Computed values

compound; symmetry; theory; energy of formation [eV/atom]
Y₅In₃ intermetallic; P6₃/mcm; r2SCAN; -0.54